tetragonal lead titanate, Ag atom occupying a Pb lattice site (Ag_Pb) / r²SCAN (remark: the spin is unsure) / no. of unpaired electrons for defect charge +1 0.0 / no. of unpaired electrons for defect charge 0 1 / no. of unpaired electrons for defect charge -1 0.0
CuAu-ordered GaAlAs2 (P-4m2), vanadium atom occupying an Al lattice site, an ordered alloy / r²SCAN / no. of unpaired electrons for defect charge 0 2 / no. of unpaired electrons for defect charge -1 3 / on-site magnetic moment of V in the 0 charge state, integrated over the PAW sphere 1.95 μB / on-site magnetic moment of V in the -1 charge state, integrated over the PAW sphere 2.38 μB
GeAsSe (Pnna), Si at an interstitial site (Si_i) / r2SCAN+rVV10 (remark: the spin is unsure; a lower state may be missing) / no. of unpaired electrons for defect charge -1 1 / no. of unpaired electrons for defect charge -2 0.0
GaAl3P4 (P-43m), vanadium (V, which isn't a vacancy) on Ga's site, an ordered alloy / r²SCAN / no. of unpaired electrons for defect charge +1 1 / no. of unpaired electrons for defect charge 0 2 / no. of unpaired electrons for defect charge -1 3 / on-site magnetic moment of V in the +1 charge state, integrated over the PAW sphere 1.16 μB / on-site magnetic moment of V in the 0 charge state, integrated over the PAW sphere 1.88 μB / on-site magnetic moment of V in the -1 charge state, integrated over the PAW sphere 2.34 μB
InAl3P4 (P-43m), Au at an interstitial site (Au_i), an ordered alloy / r²SCAN (remark: the spin is unsure; a lower state may be missing) / no. of unpaired electrons for defect charge +1 0.0 / no. of unpaired electrons for defect charge 0 1 / no. of unpaired electrons for defect charge -1 0.0 / on-site magnetic moment of Au in the 0 charge state, integrated over the PAW sphere 0.00 μB
InAlP2 (P-4m2), Sb atom occupying an Al lattice site (Sb_Al) / r²SCAN / no. of unpaired electrons for defect charge +2 0.0 / no. of unpaired electrons for defect charge +1 1 / no. of unpaired electrons for defect charge 0 0.0 / no. of unpaired electrons for defect charge -1 1 / on-site magnetic moment of Sb in the +1 charge state, integrated over the PAW sphere 0.09 μB / on-site magnetic moment of Sb in the -1 charge state, integrated over the PAW sphere 0.21 μB
In3AlAs4 (P-43m), Ir atom occupying an In lattice site (Ir_In), an ordered alloy / r2SCAN+rVV10 (remark: the spin is unsure) / no. of unpaired electrons for defect charge +2 0.0 / no. of unpaired electrons for defect charge +1 1 / on-site magnetic moment of Ir in the +1 charge state, integrated over the PAW sphere 0.41 μB
wurtzite cadmium selenide, Rh atom occupying a Cd lattice site (Rh_Cd) / r2SCAN+rVV10 (remark: the spin is unsure) / no. of unpaired electrons for defect charge +2 1 / no. of unpaired electrons for defect charge +1 2 / no. of unpaired electrons for defect charge 0 3 / on-site magnetic moment of Rh in the +2 charge state, integrated over the PAW sphere 0.59 μB / on-site magnetic moment of Rh in the +1 charge state, integrated over the PAW sphere 1.23 μB / on-site magnetic moment of Rh in the 0 charge state, integrated over the PAW sphere 1.88 μB
Zn4SeS3 (P-43m), W atom occupying a Zn lattice site (W_Zn), an ordered alloy / r²SCAN (remark: the spin is unsure) / no. of unpaired electrons for defect charge +2 2 / no. of unpaired electrons for defect charge 0 0.0 / on-site magnetic moment of W in the +2 charge state, integrated over the PAW sphere 1.57 μB